{"formula": "Au₂Mg₁₀Ba", "sg": "Fmmm, orthorhombic", "xc": "DFT-r2SCAN", "Im ε_inter at ħω = 0.5 eV": 145, "Im ε_inter at ħω = 0.75 eV": 72, "Im ε_inter at ħω = 1 eV": 39, "Im ε_inter at ħω = 1.25 eV": 35, "Im ε_inter at ħω = 1.5 eV": 27, "Im ε_inter at ħω = 2 eV": 14}
{"formula": "CdPt(PO4)2", "sg": "C2/m", "xc": "DFT-r2SCAN", "hole effective mass along b [m_e]": 1.9, "m_h* (3° from a*) [m_e]": 3.8}
{"formula": "MoBi₁₄O₂₄", "sg": "P1, triclinic", "xc": "DFT-r2SCAN", "average Bader charge of Bi [e]": 1.92, "average Bader charge of Mo [e]": 2.64, "average Bader charge of O [e]": -1.23}
{"formula": "Al₂Cu₃PdZr₂", "sg": "P3m1, trigonal", "xc": "DFT-r2SCAN", "D(E_F) [per eV per atom]": 0.32}
{"formula": "Hf2Mn4Al3C3", "sg": "C2/c", "xc": "DFT-r2SCAN", "Hf 5d PDOS per atom integrated over occupied states": 3.0, "E_F-referenced center of mass of the occupied Hf 5d partial DOS [eV]": -3.17, "Mn 3d PDOS per atom integrated over occupied states": 5.7, "E_F-referenced center of mass of the occupied Mn 3d partial DOS [eV]": -2.61, "Al 3p PDOS per atom integrated over occupied states": 2.5, "E_F-referenced center of mass of the occupied Al 3p partial DOS [eV]": -3.73}
{"formula": "GaTiMn₂", "sg": "P4/mmm, tetragonal", "xc": "DFT-r2SCAN", "CIE L*": 79, "a* value": -1, "b* value": 6, "chroma C*": 6}
{"formula": "Sr8Ag2Au", "sg": "C2/m", "xc": "DFT-r2SCAN", "Ag 4d PDOS per atom integrated over occupied states": 9.9, "E_F-referenced center of mass of the occupied Ag 4d partial DOS [eV]": -5.10, "Au 5d PDOS per atom integrated over occupied states": 9.9, "E_F-referenced center of mass of the occupied Au 5d partial DOS [eV]": -5.08}
{"formula": "Sr3Ce2ZrN6", "sg": "C2/m", "xc": "DFT-r2SCAN", "E above hull [meV atom⁻¹]": 9, "E_coh [eV atom⁻¹]": 5.42, "calculated density [g cm⁻³]": 6.12}
{"formula": "Al₄CoLa", "sg": "Pmma, orthorhombic", "xc": "DFT-r2SCAN", "E_form [eV atom⁻¹]": -0.5}
{"formula": "Y₄CI₅", "sg": "C2/m, monoclinic", "xc": "r2SCAN+rVV10", "average Bader charge of Y [e]": 1.61, "average Bader charge of C [e]": -2.59, "average Bader charge of I [e]": -0.77}
{"formula": "monoclinic Li₂V₂P₃O₁₂", "xc": "r2SCAN+U shifted to the HSE06 gap", "theoretical absorption onset relative to the band gap [eV]": 0.03, "photon energy at which the direct absorption coefficient reaches 10 μm⁻¹ [eV]": 1.70, "direct optical absorption coefficient α at λ = 589 nm [per μm]": 12, "photovoltaic efficiency limit of a 0.5 μm film from direct optical transitions [%]": 22.6}
{"formula": "Pt₃Hf₂Mg", "sg": "Imma, orthorhombic", "xc": "DFT-r2SCAN", "ρλ along the worst axis [×10⁻¹⁶ Ω m²]": 18.3}